Computed values

| Compound | System | Theory | Remark | Result |
|---|---|---|---|---|
| hydroxylated α-Al2O3(0001) slab carrying 15.3 bridging OH groups per square nanometer of surface | C atom (in C10H14IrO4; bonded to O and 2 C; C-O 1.28 Å, C-C 1.40 to 1.50 Å; one of 2 alike) of the adsorbed product of the step O-H* + Ir(acac)3 → O-Ir(acac)2* + Hacac, coverage 0.73 × 10¹⁴ cm⁻² | PBEsol ΔSCF on r2SCAN+rVV10 geometries | not checked against measurements; the product may have lower forms; less sure, as electrons probably drifted into a level that the hole pulls down | core-level C 1s binding-energy shift (relative to C bonded to O and 2 C in gaseous Ir(acac)3) -0.79 eV |
| (2×2)-O/Ru(0001) (0.25 ML, hcp hollow) | C atom (in C7H9; bonded to 3 H and C) of the adsorbed product of the step Ru(EtCp)2 → Ru(EtCp)* + EtCp*, coverage 0.99 × 10¹⁴ cm⁻² | PBEsol ΔSCF on r2SCAN+rVV10 geometries | not checked against measurements; the product may have lower forms; the hole is probably overscreened in this small cell | core-level C 1s binding-energy shift (relative to C bonded to 3 H and C in gaseous Ru(EtCp)2, after adding the adsorbate-free surface's work function) 0.22 eV |
| α-quartz SiO2(0001) with 9.7 geminal silanols per nm² | C atom (bonded to 3 H and Al; one of 3 alike) of intact adsorbed AlMe3, coverage 0.70 per nm² | HSE06 ΔSCF on r2SCAN+rVV10 geometries | not checked against measurements | C 1s core-level shift (CLS) referenced to C coordinated by 3 H and Al in the free AlMe3 molecule -1.16 eV |
| (0001)-oriented β-Si3N4 with surface concentrations of 6.0 × 10¹⁴ NH2/cm² and 6.0 × 10¹⁴ NH/cm² | C atom (in C2H9N2Si; bonded to 3 H and N; one of 2 alike) of the adsorbed product of the step N-SiH(NMe2)2* + NH3 → N-SiH(NH2)(NMe2)* + HNMe2 (earlier: SiH(NMe2)3 binds at N-H and loses NMe2 as HNMe2), coverage 0.67 × 10¹⁴ cm⁻² | HSE06 ΔSCF on r2SCAN+rVV10 geometries | not checked against measurements; the product may have lower forms | C 1s BE shift relative to C coordinated to 3 H and one N in tris(dimethylamino)silane (TDMAS) vapor -1.13 eV |
| p(2×1)-O/Mo(110) (0.5 ML, threefold hollow) | C atom (bonded to 3 H and N; one of 2 alike) of intact adsorbed HNMe2, coverage 0.89 × 10¹⁴ cm⁻² | PBEsol ΔSCF on r2SCAN+rVV10 geometries | not checked against measurements | core-level C 1s binding-energy shift (relative to C bonded to 3 H and N in gaseous HNMe2, after adding the adsorbate-free surface's work function) -0.60 eV |
| Si(100)-(2×1) slab with one OH at the same end of every dimer in a row and one H at the opposite end | C atom (in C5H9N2, which has no bond to the surface; bonded to H, C and N; one of 2 alike) of reacted 1,3-dimethylimidazol-2-ylidene (turned into C5H9N2 (with H from the slab, with no bond to the surface)), coverage 0.85 × 10¹⁴ cm⁻² | PBEsol ΔSCF on r2SCAN+rVV10 geometries | not checked against measurements; other products may be lower; less sure, as electrons probably drifted into a level that the hole pulls down | core-level C 1s binding-energy shift (relative to C bonded to H, C and N in gaseous IMe) 0.72 eV |
| HfO2(-111) (monoclinic, fluorinated, F coverage 18.3 nm⁻²) | C atom (bonded to 3 F and C; one of 2 alike) of intact adsorbed hexafluoroacetylacetone (enol), coverage 0.76 × 10¹⁴ cm⁻² | r2SCAN ΔSCF on r2SCAN+rVV10 geometries | not checked against measurements; the surface is metastable, as it has a lower form; a bond of the surface opens | ΔE_B(C 1s) relative to the free Hhfac molecule's C bonded to 3 F and C (non-H neighbours at 1.32, 1.34, 1.35 and 1.54 Å) -0.08 eV; initial-state part of the C 1s shift (relative to C bonded to 3 F and C in gaseous Hhfac, 1.32, 1.34, 1.35 and 1.54 Å from its heavy neighbours) 0.90 eV; final-state (screening) part of the C 1s shift (relative to C bonded to 3 F and C in gaseous Hhfac, 1.32, 1.34, 1.35 and 1.54 Å from its heavy neighbours) -0.98 eV |
| 4H-SiC/SiO2 heterostructure formed on the polar faces (model no. 3) | C atom (bonded to 3 Si at 1.78 to 1.79 Å; 0.0 Å from the defect's centre; 0.8 Å into the 4H-SiC from the interface at the C face (000-1) of 4H-SiC) at a C dangling bond (backed by three Si) (charge -1; 0.8 Å into the 4H-SiC from the interface at the C face (000-1) of 4H-SiC) in a stack | HSE06 ΔSCF | atoms' shifts narrowly missed their lab check; one small model of the interface | ΔE_B(C 1s) relative to the mean E_B inside the 4H-SiC without the defect -2.34 eV |
| clean CoSi2(111) with the surface stacking sequence Si/Co/Si | C atom (in CH3; bonded to 3 H, and to Si of the surface) of reacted AlMe2Cl (split into CH3AlCl (on Co and Si) and CH3 (on Si)), coverage 0.91 × 10¹⁴ cm⁻² | PBEsol ΔSCF on r2SCAN+rVV10 geometries | not checked against measurements; other products may be lower | C 1s core-level shift (CLS) referenced to C coordinated by 3 H and Al in the free AlMe2Cl molecule, aligned to the vacuum level by adding the adsorbate-free surface's work function -1.47 eV |
| SiO2 on diamond(111) | C atom (bonded to 4 C at 1.54 to 1.55 Å; 1.2 Å into the diamond from the interface) in a stack | r2SCAN ΔSCF on HSE06 geometries | atoms' shifts narrowly missed their lab check; one small model of the interface | core-level C 1s binding-energy shift (relative to the mean line inside the diamond) -0.22 eV |
| clean amorphous InGaZnO4 surface | C atom (bonded to 2 H, C and In, and to Zn of the surface) of intact adsorbed InEt3, coverage 0.86 × 10¹⁴ cm⁻² | HSE06 ΔSCF on r2SCAN+rVV10 geometries | not checked against measurements; one small patch, and a learned potential made the glass; at best metastable, as a reacted form is lower | core-level C 1s binding-energy shift (relative to C bonded to 2 H, C and In in gaseous InEt3) 0.39 eV |
| Ir(111) slab with a p(2×2) array of O adatoms in threefold fcc positions (¼ monolayer) | C atom (in C4F5; bonded to F and 2 C, and to Ir of the surface; one of 2 alike) of reacted hexafluorobutadiene (split into F (on Ir) and C4F5 (on Ir and O)), coverage 0.98 × 10¹⁴ cm⁻² | RPBE ΔSCF on r2SCAN+rVV10 geometries | not checked against measurements; other products may be lower | core-level C 1s binding-energy shift (relative to C bonded to 2 C and F in gaseous C4F6, after adding the adsorbate-free surface's work function) -2.76 eV |
| clean TiN(100) slab | C atom (bonded to 3 H and Al, and to Ti of the surface) of intact adsorbed AlMe2Cl, coverage 0.86 × 10¹⁴ cm⁻² | RPBE ΔSCF on r2SCAN+rVV10 geometries | not checked against measurements | C 1s core-level shift (CLS) referenced to C coordinated by 3 H and Al in the free AlMe2Cl molecule, aligned to the vacuum level by adding the adsorbate-free surface's work function -2.82 eV |